Computed values

compound; symmetry; system; functional; result
monoclinic BeSnAsP(021) surface; Cc, #9; -; r²SCAN+rVV10; surface formation energy 1.09 J m-2
tetragonal SrCu11; I41/amd, #141; -; DFT (r2SCAN); "D_calc 7.97 g/cc; signed distance to the hull of all other phases (positive above) 22 meV/atom; atomization energy per atom 3.73 eV per atom; DOS at the Fermi level 0.31 per eV per atom"
Ag2IrO4; P2/m; -; DFT (r2SCAN); magnetic moment 0.12 μB/atom
trigonal K2SO3; P-3m1, #164; -; G0W0 with the Bethe-Salpeter equation (from r²SCAN); "calculated optical band gap (G0W0-BSE) 6.20 eV; lowest direct excitonic transition energy from G₀W₀ and the Bethe–Salpeter equation 6.22 eV; calculated exciton binding energy included in the optical gap 2.11 eV"
tetragonal NbNi6Te2; I4mm, #107; compare: mixture; LDA against the same mixture relaxed again; formation energy with respect to competing phases (LDA) -15 meV/atom
rhombohedral Sb4Te2S; R-3m, #166; -; DFT (r2SCAN); "D_calc 5.70 g/cc; signed distance to the hull of all other phases (positive above) 13 meV/atom; atomization energy per atom 2.65 eV per atom; DOS at the Fermi level 0.00 per eV per atom"
Sc2InS; P63/mmc; (10-11) surface; r²SCAN+rVV10; work function Φ 3.74 eV
hexagonal LaAu2(10-11) surface; P6/mmm, #191; -; DFT (r2SCAN); adsorption energy of the undissociated NH3 molecule with the r²SCAN meta-GGA -0.88 eV